Calculations on Fm-3m Ni(100) on P42/nmc HfO2(001) with r²SCAN+rVV10 yield a shortest interfacial contact distance of 1.99 Å and an interface dipole barrier of 0.468 eV.
Calculations on tetragonal TiAl$_{3}$(001) on top of orthorhombic InSbS$_{3}$(001), fit 2 with r²SCAN+rVV10 yield a shortest interfacial contact distance of 2.20 Å and an interface dipole barrier of -0.172 eV.
With r²SCAN+rVV10, we obtain for bcc Ta(110) on top of trigonal Si$_{3}$N$_{4}$(10$\bar{1}$0) a shortest interfacial contact distance of 2.14 Å and an interface dipole barrier of -0.718 eV.
Calculations on tetragonal TaO$_{2}$(100) on top of hexagonal Li$_{3}$P(10$\bar{1}$0), fit 2 with r²SCAN+rVV10 yield a shortest interfacial contact distance of 1.81 Å and an interface dipole barrier of 2.17 eV.
Calculations on bcc Ta(110) on top of trigonal CaMg$_{2}$As$_{2}$(10$\bar{1}$1) with r²SCAN+rVV10 yield a shortest interfacial contact distance of 2.73 Å and an interface dipole barrier of 2.56 eV.
Calculations on Fm-3m Al(110) on P21/c LaVO4(001) with r²SCAN+rVV10 yield a shortest interfacial contact distance of 1.80 Å and an interface dipole barrier of 0.0840 eV.
Calculations on R-3m Y2C(0001) on Fd-3m Ag2MoO4(111) with r²SCAN+rVV10 yield a shortest interfacial contact distance of 2.18 Å and an interface dipole barrier of -1.07 eV.
With r²SCAN+rVV10, we obtain for PbFCl-type LaSF(001) on top of cubic Ge(100) a shortest interfacial contact distance of 2.47 Å and an interface dipole barrier of -0.276 eV.
Calculations on cubic MgAg(110) on top of tetragonal CsAgO(110) with r²SCAN+rVV10 yield a shortest interfacial contact distance of 1.94 Å and an interface dipole barrier of 2.73 eV.
Calculations on pyrite-type RuSe$_{2}$(100) on top of cubic ZnGa$_{2}$O$_{4}$(100) with r²SCAN+rVV10 yield a shortest interfacial contact distance of 2.09 Å and an interface dipole barrier of -0.520 eV.
With r²SCAN+rVV10, we obtain for Fm-3m Ag(100) on R-3m AgInO2(01-12) a shortest interfacial contact distance of 2.27 Å and an interface dipole barrier of -0.381 eV.
Calculations on orthorhombic ZnSiN$_{2}$(010) on top of trigonal SiO$_{2}$(10$\bar{1}$0) with r²SCAN+rVV10 yield a shortest interfacial contact distance of 1.66 Å.